[HSE06] ZnTe (zinc telluride), vacancy–H complex (v(Zn)–H(i)) (remark: v_Zn–H_i(-3) is lower with its parts further apart): binding energy for (v(Zn)-H(i))^-3 formed from v(Zn)^-2 + H(i)^-1 (energy cost of separating the pair) = -0.65 eV
[r2SCAN+rVV10] SbSmTe (P4/nmm): atomic volume = 28.8 Å³/atom
[r2SCAN+rVV10] TlSnAsF6 (P3): calculated electronic band gap of a single layer = 3.08 eV, calculated smallest direct gap of the isolated layer = 3.36 eV
[r2SCAN+rVV10 with HSE06 band edges] ordered BaSe0.5S0.5 (R-3m), K substituting for Ba (K(Ba)) (remark: further charges may be stable): E_ZPL (electron capture, initial charge 0) = 2.46 eV, relaxation energy for electron capture in charge state 0 = 0.41 eV, mean phonon energy of the q → q − 1 electron-capture transition with q = 0 = 17 meV, Huang–Rhys factor (lower bound) for electron capture in the 0 charge state = 23.5, classical electron capture barrier ΔEb (initial charge 0) = 2.61 eV, peak photon energy emitted if electron capture by the 0 charge state is radiative = 2.06 eV
[r2SCAN with HSE06 band edges] Mg3S2Se (Immm), Mg vacancy defect (v(Mg)), site at 0 0 0, multiplicity 2, Wyckoff letter a (remark: further charges may be stable): no. of unpaired e⁻ (charge +2) = 0.00, no. of unpaired e⁻ (charge -1) = 1, no. of unpaired e⁻ (charge -2) = 0.00
[r2SCAN with HSE06 band edges] cubic Y2O3 (Ia-3), interstitial Mg, in the growth that favours it most: defect formation energy ΔHD,q (q = +2, EF = EV) = -5.80 eV, defect formation energy ΔHD,q (q = 0, EF = EV) = 3.99 eV
[r2SCAN+rVV10] C10H15CaNO9P2 (P-1), (001) surface, ending in H over O, from the bulk band edges: ionisation energy = 6.97 eV
[r²SCAN] (110) BaBiIO2 surface (Cmcm), Ba termination above I: surface energy per unit area = 0.53 J m-2
[r2SCAN+rVV10] (010) MnTe3Zn2 surface (Cc), Zn2Te2 termination above ZnMnTe2, from the bulk band edges: ionisation energy = 5.57 eV
[r²SCAN] (10-11) Ni4Ti3 surface (R-3), half a layer of Ni termination above Ni and Ti: perpendicular relaxation of the outermost nickel atoms away from the slab's central plane = -0.43 Å
[r2SCAN with HSE06 band edges] Ca6GaN5 (P63/mcm), C on N's site, site 6g at 0.7 0 0.25, in the growth that favours it most: defect formation energy at mid-gap = 2.57 eV
[r2SCAN with HSE06 band edges] marcasite-type ruthenium diphosphide (Pnnm), Ge substituting for P (Ge(P)), in the growth limit that most favours this defect: defect formation energy ΔHD,q (q = -1, EF = EV) = 1.38 eV
[HSE06] (031) La4O12Zr3 surface (P-1), La4O12Zr3 termination above La4O12Zr3, from the bulk band edges: ionisation energy = 5.97 eV
[r²SCAN] (100) GeNb2Sb2Si surface (P-4m2), half a layer of NbGeSb termination above NbSiSb: perpendicular relaxation of the outermost niobium atoms away from the slab's central plane = -0.24 Å, perpendicular relaxation of the outermost germanium atoms away from the slab's central plane = -0.09 Å, perpendicular relaxation of the outermost antimony atoms away from the slab's central plane = 0.04 Å
[r²SCAN] C (carbon) (Fd-3m), As–Mg complex (As(C)–Mg(C)): minimum computed energy of the pair at 2.52 Å relative to the pair at its shortest separation (total charge -1) = 0.01 eV, minimum computed energy of the pair at 2.95 Å relative to the pair at its shortest separation (total charge -1) = 0.25 eV, minimum computed energy of the pair at 3.56 Å relative to the pair at its shortest separation (total charge -1) = 0.76 eV
[r²SCAN] rutile germanium oxide (P42/mnm), vacancy–H complex (v(O)–H(i)) (remark: the atom fills the vacancy): E(+3/+1) - E_VBM = 0.71 eV
[r²SCAN] Th3Si2 (P4/mbm), (110) surface, ending in Th over 2 Th and, on the other side, ending in Si over Th2Si2: average surface energy = 1.50 J m-2, average of the principal surface stresses (mean of both faces, tension positive) = 1.5 N/m
[r²SCAN] SnP (tin monophosphide) (I4mm), neutral Sn vacancy defect (v(Sn)), under tin-rich conditions: defect formation enthalpy ΔHf = 1.16 eV
[r²SCAN] HfN4Zr4 (I4/m): DOS at EF with SOC = 0.45 per eV per atom, cohesion energy calculated with SO coupling = 7.02 eV per atom
[r2SCAN+rVV10 with HSE06 band edges] AsS2 (P21), S vacancy defect (v(S)), site at 0.4 0.82 0.25, multiplicity 2, Wyckoff letter a (remark: further charges may be stable; From another starting structure this defect rearranged the whole cell, so a lower form exists, its energies are upper limits, and its levels may be wrong): E(0/-2) - E_VBM = 2.04 eV, E_CBM - E(0/-2) = 0.02 eV
[HSE06] hafnon (hafnium(IV) silicate), P–vacancy complex (P(Si)–v(Hf)) (remark: P_Si–v_Hf(-5) may not be converged; P_Si–v_Hf can rearrange into a lower defect; v_Hf(-4) may not be converged): binding energy for (P(Si)-v(Hf))^-5 formed from P(Si)^-1 + v(Hf)^-4 (energy cost of separating the pair) = 0.07 eV
[r2SCAN+rVV10] La4Bi3 (I-43d), (100) surface, ending in half a plane of La over Bi and, on the other side, ending in half a plane of La over 2 Bi: average surface energy = 0.90 J m-2, average of the principal surface stresses (mean of both faces, tension positive) = 0.1 N/m
[r²SCAN] (001) Mg3N4W surface (Pmn21), 3 N termination above Mg3W and, on the other side, N termination above Mg3W: average surface energy = 1.81 J m-2, average of the principal surface stresses (mean of both faces, tension positive) = -1.1 N/m
[r²SCAN] (132) Rh2Sr13 surface (P-1), Sr (out of Sr9Rh2) termination above 2 Sr, Sr8Rh2 (out of Sr9Rh2) and 2 Sr: perpendicular relaxation of the outermost strontium atoms away from the slab's central plane = -0.07 Å